Simulation summary

Formula & Space group & System & Theory & Remark & Result \\
\hline
Co$_2$NiAg (110) surface & #99 & 3.7-Å-thick slab & GAM & - & vacuum work function 4.42 eV \\
ScInS3 & - & sheet & r²SCAN & - & ionization potential 6.77 eV \\
HMnCl$_3$ & - & point defect In$_\text{Mn}$ in a sheet, 1 in every 6 substituted & r2SCAN+rVV10 & not the ground state & net magnetic moment of the simulation cell (spin only) 26 μ_B; maximum local spin moment 4.550 μ_B \\
In3GaTe3Se & - & sheet & r²SCAN & doubtful & ionization potential 5.67 eV \\
ScRu2Ga2 & P4/mbm & (100) surface, 10.6 Å film & HSE & doubtful: it includes the strain energy of another functional's geometry & surface energy γ 2.18 J/m^2 \\
BaAuAgGe$_2$ & #119 & - & PET-MAD-S 1.6 (machine-learned potential) & without LO-TO splitting & ω$_{max}$(Γ) 190 1/cm \\
Bi$_5$SbS$_3$Te$_6$ & #8 & 2D slab, 2-layer slab & HISS+SOC & doubtful: the gap is so narrow that the bands may be crossed or inverted & computed smallest valence-to-conduction band gap at the same k-point 0.110 eV \\
Ba$_2$RuN$_2$ & #139 & neutral point defect Ru$_\text{i}$, calculated in a cell of 25 atoms & HSE & - & computed occupied-unoccupied gap 0.147 eV; net magnetic moment of the simulation cell (spin only) 4 μ_B; maximum local spin moment 0.802 μ_B \\